First-principles data

| compound | space group | case | method | calculated band gap [eV] | observed |
|---|---|---|---|---|---|
| InGa4P2Sb3 | R3m | (11-20) surface, 6.3 Å film | HSE06 | 0.8 | - |
| Hf5AlPb2 | I4/mcm | (101) face, film 7.4 angstroms in thickness | HSE03 | 0.0 | - |
| Ag2GeSSe2 | Cmc21 | (100) surface, 6.1 Å film | PBEsol | 1.1 | - |
| HfZrS2Te2 | P2/m | - | rVV10 | 0.0 | - |
| Co2Ni | I4_1/amd | - | BEEF-vdW | 0.0 | - |
| FePd6Cu2 | Fmmm | - | PBEsol | 0.0 | - |
| FeSi2 | P4/mmm | (110) face, film 9.5 angstroms in thickness | HSE06 | 0.0 | bulk FeSi2 (β, Cmce): band gap = 0.85 eV (direct) |
| Sc4Ni5Zn | P4/mmm | - | HSE06 | 0.0 | - |
| KNaMoO2F4 | P4/nmm | (100) surface, 6.0 Å film | BLYP | 2.5 | - |
| GeSSe | Pmm2 | - | HSE06+D3 | 1.1 | - |
| SrSeO3 | P2_1/m | (100) face, film 16.9 angstroms in thickness | LDA | 3.8 | - |
| SrVO3 | R-3m | - | HSE06 | 0.0 | - |